First-principles data

Compound & Symmetry & Theory & Shear modulus of elasticity [GPa] & E-modulus [GPa] \\
\hline
Ba3LaO4 & C2/m & r²SCAN & 43 & 110 \\
orthorhombic NaSrI$_2$Br & Pnma, No. 62 & r²SCAN & 9 & 25 \\
Si2Te & Cmcm & r2SCAN+D4 & 21 & 52 \\
rhombohedral YZrN$_2$ & R$\bar{3}$m, No. 166 & LDA & 165 & 401 \\